First-principles data

| Crystal | Case | Method | Remark | ¹⁷O quadrupolar coupling constant C_Q [MHz] |
|---|---|---|---|---|
| low-density amorphous InGaZnO₄ (5.24 g/cm³) | O atom (bonded to 1 In, 1 Ga and 1 Zn at 1.86 to 2.13 Å), defect-free, quenched sample 8 | LAK on r²SCAN geometries | such values missed their lab check; a learned potential made the glass | 2.95 |